a-InGaZnO₄ (low density, 4.75 g/cc), In atom (bonded to 6 O; 3.80 Å from the defect) at an O vacancy holding one H (charge -1; as H on metal; the missing O was bonded to 2 Ga and 1 Zn; nearest metals Zn at 1.7 Å, Ga at 1.7 Å, Ga at 2.9 Å, Ga at 3.5 Å and In at 3.8 Å)
functional: HSE06 on r2SCAN geometries
remark: such values missed their lab check, which had only other elements; a learned potential made the glass; metals trap two of the electrons, and in HSE06 such forms are almost never as stable as charge +1
quadrupole coupling C_Q of ¹¹⁵In: 115 MHz